Calculations on a (101) slab of PPrS (space group Pnma) with r²SCAN+rVV10 yield a surface energy σ of 0.81 J/m^2. Calculations on Ca2ZnSi (space group P21/m) with DFT-r2SCAN yield a theoretical density of 2.92 g/cm^3, a formation energy ΔEcp relative to the most competing phases of 27 meV/atom, a cohesive energy Ec of 3.03 eV/atom and a DOS(EF) of 0.12 per eV per atom.